First-principles data

tetragonal ZrTaSi [#129] by PET-MAD-S 1.6 (machine-learned potential) => C11 162.7 GPa, C12 182.1 GPa, C13 64.29 GPa, C33 307.2 GPa, C44 79.50 GPa
tetragonal FePtPdNi [#119], (100) facet, 3.8 Å film by HSE06 hybrid DFT => work function Φ 4.7 eV
D019 WIr3 [#194], magnesium substituting for iridium, 1 in 18 by PET-OMat-S (machine-learned potential) => substitutional energy 0.9 eV
tetragonal WPt6Ni [#123], gold substituting for platinum (next to 8 Pt and 4 W), 1 in 24 by GGA-PBEsol => N(E) within ~0.4 eV of EF 1.067 states/eV per atom, spin polarization P close to the Fermi level -15.72 %, M_tot per cell 2.594 Bohr magnetons, largest atomic spin magnetic moment 0.433 Bohr magnetons
rhombohedral Ir2Cu3 [#166], (10-11) facet, 6.9 Å film by r2SCAN meta-GGA => work function Φ 4.9 eV
monoclinic K2CaSn2S4 [#12] by WC => calculated lowest direct bandgap 1.116 eV
orthorhombic PdNi2B [#63] by HSE12+SOC (remark: doubtful: it relaxed to a cell whose proportions differ from the given one's by over 8%) => average volume per atom 10 Å³/atom
tetragonal LaNi2O4 [#88], neutral oxygen-site vacancy, 28-atom cell by r2SCAN meta-GGA => M_tot per cell 4 Bohr magnetons, largest atomic spin magnetic moment 1.334 Bohr magnetons
trigonal V3WAl2C2 [#156], (11-20) facet, 5.8 Å film by GGA-PBEsol => N(E) within ~0.2 eV of EF 0.759 states/eV per atom
Mg2Pd4Pt2B [I4/mmm] by DFT-LDA (remark: doubtful: it includes the strain energy of another functional's geometry) => mixing enthalpy with respect to Fm-3m Mg2Pt6B and Fm-3m Mg2Pd6B -12.68 meV atom⁻¹
TaMn4Al3 [P4/mmm], (110) surface, 6.3 Å film by HISS => work function Φ 4.3 eV
tetragonal SrMg2In9 [#123], gold substituting for magnesium, 1 in 8 by optPBE-vdW (remark: doubtful: it includes the strain energy of another functional's geometry) => substitutional energy 0.0 eV
MgY4AuZn2 [R-3m], neutral Y-on-Mg antisite, 32-atom cell by HSE06 hybrid DFT => N(E) within ~0.4 eV of EF 0.595 states/eV per atom
rhombohedral KHS (potassium sulfhydrate) [#160], (11-20) facet, 9.8 Å film by HSE06 hybrid DFT => calculated lowest direct bandgap 4.077 eV
hexagonal Ti2Co3Si [#194] by SG4 => N(E) within ~0.4 eV of EF 1.079 states/eV per atom
hexagonal LiO (dilithium peroxide) [#187], (11-20) facet, 9.3 Å film by DFT-LDA (remark: doubtful: it includes the strain energy of another functional's geometry) => surface energy σ 1.1 J/m^2
tetragonal TiCoGe2 [#129], (100) facet, 7.4 Å film by r²SCAN+rVV10 => work function Φ 4.5 eV
monoclinic ordered BaZn2Si1.5Ge0.5O7 [#6] by MACE-MPA-0 (machine-learned potential) => G_VRH 29.24 GPa, Hill Young's modulus EH 78.88 GPa, highest Γ-point phonon frequency of the simulation cell 958.7 cm^-1, mixing enthalpy with respect to Cmcm BaZn2Si2O7 and Cmcm BaZn2Ge2O7 1.007 meV atom⁻¹, polycrystalline Poisson's ratio ν (Hill average) 0.349, longitudinal sound velocity vl (polycrystalline) 5.437 km s⁻¹
tetragonal ordered Hf0.5Zr0.5NiGe2 [#99], tungsten substituting for zirconium, 1 in 4 by HSE12 => N(E) within ~0.4 eV of EF 0.392 states/eV per atom
Ni3Cu2Ga [Cmmm], (100) surface, 7.3 Å film by DFT-LDA (remark: doubtful: it includes the strain energy of another functional's geometry) => surface energy σ 2.5 J/m^2
cubic Mg2NiCu [#225] by optPBE-vdW (remark: without LO-TO splitting) => ω_max(Γ) 288 cm^-1
orthorhombic YGa3As2N2 [#25] by r2SCAN meta-GGA => a-axis length 3.588 Å, unit-cell parameter b 7.999 Å, lattice parameter c 4.957 Å, crystallographic density Dx 5.556 g/cm³, mean nearest-neighbour (NN) spacing 2.139 Å, avg. distance from N to its 3 NNs 2.012 Å
orthorhombic Ag2SiTe3 [#44], (010) facet, 19.4 Å film by PET-OMat-S (machine-learned potential) => surface energy σ 0.1 J/m^2
BaRhPtIn2 [P4/nmm], (100) surface, 7.0 Å film by r²SCAN+SOC => N(E) within ~0.2 eV of EF 0.478 states/eV per atom
rhombohedral CaIrO3 (calcium iridate) [#148], (0001) facet, 9.7 Å film by PBEsol+SOC => net magnetic moment μ 0.0 Bohr magnetons per atom
tetragonal Ta5W4Al [#123], (101) facet, 9.6 Å film by optB88-vdW (remark: doubtful: it includes the strain energy of another functional's geometry) => surface energy σ 3.3 J/m^2
rhombohedral SrCaPtAl [#160], (11-20) facet, 6.5 Å film by TM => work function Φ 3.0 eV
Mg2Hg2SeTe3 [Pm] by LAK => harmonic average of the effective mass of holes over crystal directions 0.320 mₑ
rhombohedral MgPb3S2Se2 [#166], (10-10) facet, 4.7 Å film by DFT-LDA => conduction band minimum below the vacuum level 3.6 eV
orthorhombic Tl3AgAl2F10 [#25] by vdW-DF3-opt1 (remark: doubtful) => electron effective mass m* 4.13 mₑ
vanadium(IV) oxide(R), cobalt substituting for vanadium, 12.5% Co by GGA-PBEsol => a-axis length 4.515 Å, lattice parameter c 2.783 Å, mean distance between the dopant and its 6 nearest neighbours 1.900 Å, ΔV_atom/V_atom -1.604 %
orthorhombic BaCaZnP2 [#36], (100) facet, 8.3 Å film by GGA-PBEsol => surface energy σ 0.9 J/m^2